Li-Zr-Fe-Co compound LiZrFe₄Co₆ (space group #123)
functional: PBE
total magnetic moment per atom: 1.6 Bohr magnetons per atom

strontium palladium gold silicide (SrPd₂AuSi₂) (space group #65)
functional: r²SCAN
formation energy: -0.6 eV per atom

LiBF₄ (lithium tetrafluoroborate) (space group #20)
functional: r²SCAN
calculated band gap: 9.3 eV

Cs₂SnI₂Cl₂ (space group #139)
functional: HSE06
calculated minimum vertical gap between the valence and conduction bands: 2.18 eV
density: 3.84 g cm⁻³
E_hull (compound itself excluded from the hull): -8 meV/atom
expt.: band gap = 2.62 eV

barium rhodium copper germanide (Ba₂RhCuGe₂) (space group #4)
functional: PBE
calculated band gap: 0.0 eV

LaOSe (space group #64)
functional: HSE06+D3
calculated band gap: 1.4 eV

Hf₇Ge₃O₂₀ (space group #1)
functional: r²SCAN
formation energy: -3.1 eV per atom

PbSn₂Br₂F₄ (space group #12)
functional: vdW-DF-cx
density: 5.99 g cm⁻³